Calculated properties

[LAK on r2SCAN geometries] non-crystalline Ga-Zn oxide of metal composition Ga:Zn = 1:2, O atom (neighbours Zn at 1.90 Å (which has 4 O), Zn at 1.91 Å (3 O), Zn at 1.93 Å (4 O); 2.94 Å from the defect) at an O vacancy holding two H (charge 0; as two H on metals; the missing O was bonded to 1 Ga and 3 Zn; nearest metals Zn at 1.6 Å, Ga at 1.9 Å, Zn at 1.9 Å, Zn at 3.0 Å and Zn at 3.2 Å) (remark: such values missed their lab check; a learned potential made the glass): ¹⁷O quadrupole coupling constant (C_Q) = 4.38 MHz, EFG asymmetry parameter η = 0.52
[LAK on r2SCAN geometries] amorphous oxide with a metal composition of In:Ga:Zn = 1:3:2, O atom (bonded to 3 Ga; 2.73 Å from the defect) at an O vacancy holding one H (charge -1; as H on metal; the missing O was bonded to 1 In, 1 Ga and 1 Zn; nearest metals Zn at 1.8 Å, In at 2.3 Å, Ga at 2.8 Å, Zn at 3.2 Å and Ga at 3.5 Å) (remark: such values missed their lab check; a learned potential made the glass; metals trap two of the electrons, and in HSE06 such forms are almost never as stable as charge +1; includes a lasting rearrangement of the glass): ¹⁷O quadrupole coupling constant (C_Q) = 5.55 MHz
[r2SCAN] amorphous oxide with a metal composition of In:Ga:Zn = 2:1:1, O atom (bonded to 3 In; 2.99 Å from the defect) at an O vacancy (charge +2; the missing O was bonded to 4 In; nearest metals In at 2.1 Å, In at 2.2 Å, In at 2.6 Å, In at 2.9 Å and In at 3.5 Å) (remark: such values missed their lab check; a learned potential made the glass): ¹⁷O quadrupole coupling constant (C_Q) = 4.80 MHz, EFG asymmetry parameter η = 0.12
[r2SCAN] low-density non-crystalline InGaZnO4 (mass density 5.53 g/cm³), O atom (bonded to 2 In and 1 Ga at 1.85 to 2.09 Å), defect-free, quenched sample 3 (remark: such values missed their lab check; a learned potential made the glass): ¹⁷O quadrupole coupling constant (C_Q) = 6.22 MHz, EFG asymmetry parameter η = 0.56
[r2SCAN with semicore states] non-crystalline Ga-Zn oxide of metal composition Ga:Zn = 1:1, O atom (bonded to 3 Ga at 1.82 to 1.88 Å), defect-free, quenched sample 2 (remark: such values missed their lab check; a learned potential made the glass): ¹⁷O quadrupole coupling constant (C_Q) = 6.12 MHz
[HSE06 on r2SCAN geometries] amorphous In-Zn oxide (In:Zn = 1:3), O atom (bonded to 3 In and 1 Zn; 2.71 Å from the defect) at interstitial H (charge -1; as H on metal; nearest metals Zn at 1.6 Å, Zn at 1.7 Å, In at 2.7 Å, Zn at 2.7 Å and In at 2.8 Å) (remark: such values missed their lab check; a learned potential made the glass; usually not the lowest form at this charge): ¹⁷O quadrupole coupling constant (C_Q) = 3.09 MHz
[r2SCAN with semicore states] amorphous In2O3, O atom (bonded to 4 In at 2.10 to 2.51 Å), defect-free, quenched sample 3 (remark: such values missed their lab check; a learned potential made the glass): ¹⁷O quadrupole coupling constant (C_Q) = 3.14 MHz
[r2SCAN] non-crystalline In-Zn oxide of metal composition In:Zn = 1:1, O atom (bonded to 3 In and 1 Zn; 3.15 Å from the defect) at an O vacancy (charge +2; the missing O was bonded to 4 In; nearest metals In at 2.3 Å, In at 2.3 Å, In at 2.3 Å, In at 2.5 Å and In at 3.3 Å) (remark: such values missed their lab check; a learned potential made the glass; the structure isn't a minimum in HSE06; includes a lasting rearrangement of the glass): ¹⁷O quadrupole coupling constant (C_Q) = -1.44 MHz, EFG asymmetry parameter η = 0.68
[HSE06 on r2SCAN geometries] amorphous oxide with a metal composition of In:Ga:Zn = 3:1:2, O atom (bonded to 1 In, 1 Ga and 2 Zn at 1.87 to 2.32 Å), defect-free, quenched sample 5 (remark: such values missed their lab check; a learned potential made the glass; the sign means little, as η is near 1): ¹⁷O quadrupole coupling constant (C_Q) = 2.27 MHz
[r2SCAN with semicore states] amorphous oxide with a metal composition of In:Ga:Zn = 3:1:1, O atom (bonded to 3 In and 1 Ga at 2.00 to 2.34 Å), defect-free, quenched sample 4 (remark: such values missed their lab check; a learned potential made the glass; the sign means little, as η is near 1): ¹⁷O quadrupole coupling constant (C_Q) = -1.08 MHz
[r2SCAN] amorphous oxide with a metal composition of In:Ga:Zn = 2:3:1, O atom (bonded to 2 In and 1 Ga at 1.87 to 2.14 Å), defect-free, quenched sample 2 (remark: such values missed their lab check; a learned potential made the glass): ¹⁷O quadrupole coupling constant (C_Q) = -4.16 MHz, EFG asymmetry parameter η = 0.89
[LAK on r2SCAN geometries] amorphous In-Ga-Zn oxide (In:Ga:Zn = 5:1:3), O atom (bonded to 3 In and 1 Zn; 2.98 Å from the defect) at interstitial H (charge +1; as a hydroxyl; nearest metals In at 2.5 Å, In at 2.6 Å, In at 2.7 Å, In at 2.7 Å and In at 3.0 Å) (remark: such values missed their lab check; a learned potential made the glass): ¹⁷O quadrupole coupling constant (C_Q) = -2.12 MHz
[HSE06 on r2SCAN geometries] amorphous oxide with a metal composition of In:Ga:Zn = 2:1:3, O atom (bonded to 1 In and 3 Zn; 2.47 Å from the defect) at an O vacancy (charge +2; the missing O was bonded to 1 In, 1 Ga and 2 Zn; nearest metals Zn at 2.1 Å, Zn at 2.2 Å, In at 2.4 Å, Ga at 2.5 Å and In at 3.0 Å) (remark: such values missed their lab check; a learned potential made the glass): ¹⁷O quadrupole coupling constant (C_Q) = 1.30 MHz
[HSE06 on r2SCAN geometries] amorphous oxide with a metal composition of In:Ga:Zn = 1:3:6, O atom (bonded to 1 In, 1 Ga and 1 Zn; to 1 In, 1 Ga and 2 Zn without the defect; 2.65 Å from the defect) at interstitial H (charge -1; as H on metal; nearest metals Zn at 1.7 Å, Zn at 1.7 Å, Zn at 2.9 Å, Ga at 3.0 Å and Zn at 3.3 Å) (remark: such values missed their lab check; a learned potential made the glass; usually not the lowest form at this charge; includes a lasting rearrangement of the glass): ¹⁷O quadrupole coupling constant (C_Q) = 4.66 MHz
[r2SCAN] amorphous oxide with a metal composition of In:Ga:Zn = 10:1:1, O atom (bonded to 4 In; 3.49 Å from the defect) at interstitial H (charge -1; as a hydroxyl; nearest metals In at 2.6 Å, Ga at 2.7 Å, In at 2.7 Å, In at 3.1 Å and Zn at 3.2 Å) (remark: such values missed their lab check; a learned potential made the glass; metals trap two of the electrons, and in HSE06 such forms are almost never as stable as charge +1; includes a lasting rearrangement of the glass; the sign means little, as η is near 1): ¹⁷O quadrupole coupling constant (C_Q) = -1.71 MHz, EFG asymmetry parameter η = 0.97
[r2SCAN] amorphous In-Ga-Zn oxide (In:Ga:Zn = 1:2:1), O atom (bonded to 1 In and 3 Ga at 1.87 to 2.16 Å), defect-free, quenched sample 1 (remark: such values missed their lab check; a learned potential made the glass): ¹⁷O quadrupole coupling constant (C_Q) = 2.66 MHz, EFG asymmetry parameter η = 0.46